First-principles data

With r2SCAN+rVV10 on rev-vdW-DF2 geometries, we obtain for an ordered monolayer of the alkyne C10H18 (R-C≡CH → RCC* + ½ H2, R = octyl) on bare Ta(110) (5.21 molecules per nm², 2 per cell) (remark: this kind of calculation missed its lab check; such changes were mostly too negative) a ΔWF upon coating of -0.99 eV.
With r2SCAN meta-GGA, we obtain for a Zn atom (bonded to 4 O; 3.23 Å from the defect) at an O vacancy (charge +2; the missing O was bonded to 1 Ga and 2 Zn; nearest metals Zn at 2.0 Å, Ga at 2.0 Å, Zn at 2.2 Å, Ga at 3.2 Å and Zn at 3.2 Å) in gallium zinc oxide (amorphous, 1 Ga per 2 Zn) (remark: such values missed their lab check; a learned potential made the glass; includes a lasting rearrangement of the glass) a ⁶⁷Zn quadrupole coupling constant (C_Q) of -9.2 MHz and a η_Q of 0.75.
With r2SCAN with semicore states, we obtain for an O atom (bonded to 1 In and 2 Ga at 1.83 to 2.18 Å) in amorphous In-Ga-Zn-O (In:Ga:Zn = 2:1:2) (quenched structure 5, no defects) (remark: such values missed their lab check; a learned potential made the glass) a ¹⁷O QCC (C_Q) of 5.05 MHz.
With DD-RSH-CAM, we obtain for bismuth at the titanium position (BiTi) in O6 Pb2 Ti1 Zr1 (R3m) (remark: spin-orbit coupling matters here, and is left out; this method missed its lab check) a transition level ε(+1/−1) measured from the VBM of 2.07 eV and a transition level ε(+1/−1) measured down from the CBM of 2.35 eV.
With HSE06 on r2SCAN geometries, we obtain for an In atom (bonded to 5 O; 3.42 Å from the defect) at two interstitial H from a split H2 (charge 0; as one H on metal and a hydroxyl; the metals nearest to either H are Zn at 1.7 Å, Zn at 2.0 Å, In at 2.5 Å, In at 2.6 Å and In at 2.6 Å) in amorphous In-Ga-Zn-O (In:Ga:Zn = 5:1:3) (remark: such values missed their lab check, which had only other elements; a learned potential made the glass) a ¹¹⁵In nuclear quadrupole coupling constant (C_Q) of -356 MHz.
With LAK on r2SCAN geometries, we obtain for an O atom (bonded to 1 In and 2 Ga; to 3 Ga without the defect; 3.05 Å from the defect) at an O vacancy (charge +2; the missing O was bonded to 1 In and 2 Ga; nearest metals Ga at 2.1 Å, Ga at 2.4 Å, In at 2.5 Å, Ga at 3.6 Å and Ga at 3.6 Å) in amorphous In-Ga oxide (In:Ga = 1:5) (remark: such values missed their lab check; a learned potential made the glass; includes a lasting rearrangement of the glass; the sign means little, as η is near 1) a ¹⁷O QCC (C_Q) of -5.11 MHz.
Calculations on an In atom (with a share of the trapped electrons; neighbours O at 2.13, 2.19, 2.21 and 2.24 Å; nearest metal In at 2.87 Å; 4.19 Å from the defect) at interstitial H (charge -1; as a hydroxyl; nearest metals In at 2.5 Å, In at 2.5 Å, Zn at 2.5 Å, In at 2.8 Å and In at 3.0 Å) in amorphous In-Ga-Zn-O (In:Ga:Zn = 4:1:1) with r2SCAN ΔSCF (remark: not checked against measurements; a learned potential made the glass; metals trap two of the electrons, and in HSE06 such forms are almost never as stable as charge +1; includes a lasting rearrangement of the glass; without the cell's charged background, about 0.2 eV higher per unit of positive charge) yield an indium 3d core-level binding energy minus its mean value in the film without defects of -0.04 eV.
With HSE06 hybrid DFT, we obtain for the phosphorus-aluminum pair (PN–AlGa) in wurtzite GaN (total magnetic moment 1 μB for q = +1 and 0 μB for q = 0) (remark: the pair isn't bound at some charges; such barriers missed their lab check, and real ones can be far lower) a classical barrier for electron capture at charge state +1 (configuration-coordinate diagram) of 2.45 eV.
With RPBE//rev-vdW-DF2, we obtain for the reaction Ru(C2H5)Cp(CO)2* → Ru(C2H5)Cp(CO)* + CO* on Ru(0001) precovered with 7.5 CO per nm² (supercell area of 1.59 nm²) (remark: the reactant is unbound in this method, so this means little) an activation energy (E_a) relative to the adsorbed reactant state of 0.38 eV.
Calculations on wz-Al0.67Sc0.33N with a cation-site Y concentration of 16.7% (Al24Sc16Y8N48 SQS (one configuration), (0001) film strained biaxially by -2%, homogeneous +P to -P or reverse switching through the layered hexagonal structure) with HSE06 on r2SCAN+rVV10 geometries (remark: not checked against measurements) yield a polarization reversal barrier of 279.7 meV per formula unit.
Calculations on HCOOH* on PhEt-covered Mo(321) (1.2 PhEt nm⁻²) (1.67 nm² cell, PhEt: ethylbenzene) with RPBE//rev-vdW-DF2 (remark: the same calculation in rev-vdW-DF2 missed its lab check on clean surfaces) yield an energy of adsorption (negative = exothermic) of -0.95 eV.
Calculations on a recoiling S atom in MoS2 (2H polytype, bonded to 3 Mo, 150-atom cell at 0 K, at r2SCAN+rVV10's lattice, kicked along [0.7 0.3 -1 0.48], 31° from pointing at a bonded neighbour, on a line that passes 0.8 Å from the S atom 4.4 Å ahead, one trajectory after a recoil of 51.4 eV) with PBEsol on r2SCAN geometries (remark: not checked against measurements) yield a stored energy E_stored of the displacement damage after structural relaxation of 5.70 eV.
With HSE06 hybrid DFT, we obtain for Ge migration by the interstitial mechanism in ZrSiO4 (I41/amd) (path: the lowest for long-range travel along one line, charge 0) (remark: a rival form or path lies close; not checked against measurements) a lowest eigenvalue of the saddle-point elastic dipole tensor relative to the orientation-averaged ground state (positive for lattice expansion) of -4.4 eV, an intermediate principal value of the saddle-point elastic dipole tensor relative to the orientation-averaged ground state (positive = expansive) of 0.8 eV and a largest principal value of the saddle-point elastic dipole tensor relative to the orientationally averaged ground-state dipole tensor (positive for lattice expansion) of 3.9 eV.
Calculations on the fluorine-vacancy pair (F_{i}–V_{Si}) in 4H-SiC (4H polytype, charge -3, on the Si site with 4 C at 1.88 to 1.89 Å, atom: C with 1 F at 1.42 Å and 3 Si at 1.86 to 1.89 Å, 1.4 Å from the defect) with PBEsol ΔSCF on r2SCAN geometries (remark: such values missed their lab check) yield a C 1s binding energy shift with respect to the corresponding site in the pristine bulk of 0.50 eV and a C 1s core-level shift with respect to the site-averaged pristine bulk value of 0.48 eV.
With PBE0-D4//rev-vdW-DF2, we obtain for the sublimation Ag2(thd)2(PEt3)2(s) → Ag2(thd)2(PEt3)2(g) (P-1 molecular crystal with 2 formula units in the primitive unit cell) (remark: the same calculation in rev-vdW-DF2 missed its lab check on differences between like compounds) a solid-to-gas enthalpy change at 298 K of 167.3 kJ mol⁻¹.
With harmonic transition-state theory on RPBE//rev-vdW-DF2, we obtain for the conversion of Rh(acac)(CO)2* to co-adsorbed Rh(CO)2* and acac* on Rh(211) covered beforehand with 5.6 CH3 per nm² (1.78 nm² cell, acac: acetylacetonate) (remark: may be too fast, as any rise to the separated fragments isn't counted) a decadic logarithm of the reactive sticking coefficient at 300 °C in the absence of blocking by the layer of -19.9.
With RPBE//rev-vdW-DF2, we obtain for H loss from AlH(CH3)2* to give Al(CH3)2* and H* on the Al-terminated (110) facet of Al3Ta already carrying 5.7 I adatoms per nm² (supercell area of 1.4 nm²) (remark: an adsorbed state may be short-lived) an activation energy (E_a) relative to the adsorbed reactant state of 0.51 eV and a reverse activation barrier from the separately adsorbed products of 1.43 eV.
Calculations on the gas-phase dissociative electron attachment e⁻ + MoF5(hmds) → MoF4(hmds)⁻ + F (hmds: bis(trimethylsilyl)amido) with ωB97M-V//ωB97X-D3(BJ) (remark: not checked against measurements) yield a thermochemical reaction threshold ΔE(0 K) of 0.39 eV.
Calculations on the third transition state in the aqueous cleavage of the Si-Si bond of Si(OH)F-Si on an edge of a ten-atom cage cut from silicon and capped with H, as on a (100) face (a cluster model of silicon) by OH⁻ with N(CH3)4⁺ (3 further explicit waters, etchant at 1 mol/L, its parts already together, associative path; at this point: H transfer) with ωB97M-V/SMD//B3LYP-D4 yield an intrinsic atomic orbital partial charge on the central silicon atom of 1.57 e and an IAO partial charge of the leaving silicon atom of -0.21 e.
Calculations on *HCOOH → *COOH + *H on PF3*-precovered Ir(111), 2.9 PF3* nm⁻² (supercell area of 1.03 nm²) with harmonic transition-state theory on rev-vdW-DF2 (remark: this method missed its lab check on clean surfaces' barriers) yield a log₁₀ of the forward rate constant k_f (s⁻¹) at 200 °C of 6.6, a log₁₀ of the forward rate constant k_f (s⁻¹) at 300 °C of 7.6, a log₁₀ of the forward rate constant k_f (s⁻¹) at 400 °C of 8.3 and a log10(k_rev/s⁻¹) at 300 °C, per site at unit coverages of 1.0.
With LAK on r2SCAN geometries, we obtain for an O atom (bonded to 3 In and 1 Ga at 1.85 to 2.59 Å) in amorphous In-Ga-Zn oxide (In:Ga:Zn = 3:1:1) (defect-free, quenched sample 8) (remark: such values missed their lab check; a learned potential made the glass) a ¹⁷O QCC (C_Q) of 2.96 MHz.
With HSE06 on r2SCAN+rVV10 geometries, we obtain for Ti-doped t-HfO2 (P42/nmc, 12.5% Ti on cation sites) (lattice-matched to the polar phase's (111) plane under 0% biaxial strain, own minimum-energy orientation, cation disorder from a single Hf28Ti4O64 SQS) (remark: the same calculation in r2SCAN+rVV10 missed its lab check; the tetragonal cell is distorted, and is tetragonal only on average) a ΔE relative to the polar Pca2_1 film of 13.9 meV per formula unit.
With PBE0-D3(BJ)//ωB97X-D3(BJ), we obtain for gaseous Sb(NEtMe)2(OH) (name: bis(ethylmethylamido)(hydroxo)antimony) (remark: not checked against measurements) an ionisation energy (vertical) of 7.54 eV and an IE_ad of 6.96 eV.
With r2SCAN+rVV10, we obtain for a gain peak (mostly the antisymmetric deformation of CH3 bonded to Si) in the infrared difference spectrum (after less before, reacting groups only, field normal to the surface, 20 cm-1 line width) of the step N-H* + SiMe3(NMe2) → N-SiMe3* + HNMe2 on (10-10) face of beta-Si3N4 carrying 4.5 NH2 sites and 4.5 NH sites per nm² (1.3 nm² surface cell) (remark: such values missed their lab check in r2SCAN+rVV10; the product may have lower forms) a harm. freq. of 1464 cm^-1.
Calculations on Ge–Ge bond breaking in GeH(GeH3)2–GeH3 by neutral HF accompanied by H3O⁺ in aqueous medium, a molecular model of germanium (3 explicit H2O added, c(etchant) = 1 mol/L, etchant parts already associated, dissociative) with PBE0-D3(BJ)/SMD//B3LYP-D4 (remark: this method missed its lab check; no saddle was found, so a constrained structure stands in for it) yield a G_rel of the second TS (H transfer and Ge–F bond formation, 25 °C, zero at the isolated reactants) of 137.0 kJ mol⁻¹.
Calculations on an O atom (bonded to C; one of 5 alike) of intact adsorbed Mo(CO)6 on a-HfO2 with F coverage of 6.7 nm⁻² (surface coverage 0.84 nm⁻²) with r2SCAN ΔSCF on r2SCAN+rVV10 geometries (remark: not checked against measurements; one small patch, and a learned potential made the glass; the surface is metastable, as it has a lower form) yield a ΔE_B(O 1s) vs. O bonded to C in gas-phase molybdenum hexacarbonyl of 0.02 eV, an initial-state part of the O 1s shift (relative to O bonded to C in gaseous hexacarbonylmolybdenum) of 0.79 eV and a final-state (screening) part of the O 1s shift (relative to O bonded to C in gaseous hexacarbonylmolybdenum) of -0.77 eV.
With harmonic transition-state theory on rev-vdW-DF2, we obtain for the reaction Ni(tmeda)Cl2* → Ni(tmeda)Cl* + Cl* on Ni/Si-terminated NiSi(111) precovered with 5.2 CH3 per nm² (1.54 nm² cell, tmeda: tetramethylethylenediamine) (remark: this method missed its lab check on clean surfaces' barriers; DFT didn't follow the whole path; may be too fast, as any rise to the separated fragments isn't counted) a log₁₀ of the forward rate constant k_f (s⁻¹) at 200 °C of 2.5, a log₁₀ of the forward rate constant k_f (s⁻¹) at 300 °C of 4.3, a log₁₀ of the forward rate constant k_f (s⁻¹) at 400 °C of 5.6 and a decadic logarithm of the reactive sticking coefficient at 300 °C in the absence of blocking by the layer of -8.1.
Calculations on the dissociation of adsorbed CH3C(C)NCCHN into adsorbed CH3C(C)NC and HCN on the Al/Co-terminated CoAl(110) surface bearing 3.3 AlCl per nm² (supercell area of 0.91 nm²) with rev-vdW-DF2 (remark: the barrier may be too high, as the path starts above the reactants' lowest state) yield a breaking C–C bond length in the transition state of 1.92 Å, an abs(ν_imag) at the TS, rigid slab of 527 cm^-1, a Q_ads^TS (Bader, net) of -2.47 e and a ΔE_ZPE‡ for the forward reaction of -0.13 eV.
With r2SCAN meta-GGA, we obtain for vacancy-mediated migration of gold in N1 Ta1 (P-62m) (substitutional on the Ta site, paired with V_Ta) a gold Bader net charge in the minimum-energy state of 0.11 e, a μ(Au) in the lowest-energy state of 0 μB, a defect-induced volume change upon relaxation, lowest-energy state of -2.8 Å³ and a nearest gold-nitrogen separation in the lowest-energy state of 2.27 Å.
With HSE06 ΔSCF on r2SCAN geometries, we obtain for a Zn atom (neighbours O at 1.86, 1.91 and 2.02 Å; nearest metal Ga at 2.92 Å) in gallium zinc oxide (amorphous, 1 Ga per 5 Zn) (quenched structure 4, no defects) (remark: not checked against measurements; a learned potential made the glass) a zinc 2p core-level binding energy minus its mean value in the film without defects of 0.63 eV.
With HSE06 hybrid DFT, we obtain for interstitial Ti in Dy2O3 (Ia-3) (remark: a lower state may be missing; not converged with the cell's size; less sure for a partly filled d or f shell; the host's gap may be too narrow; this method missed its lab check) a transition level ε(+1/−1) measured from the VBM of 5.18 eV and a transition level ε(+1/−1) measured down from the CBM of 0.28 eV.
With DD-RSH-CAM, we obtain for potassium at the aluminum position (KAl) in Al3 Ga1 P4 (P-43m) (atomically ordered alloy) a d_min(K–P), q = -1 of 2.73 Å, a magnitude of the K displacement from its lattice site for defect charge -1 of 0.54 Å, a d_min(K–P), q = -2 of 2.79 Å and a magnitude of the K displacement from its lattice site for defect charge -2 of 0.47 Å.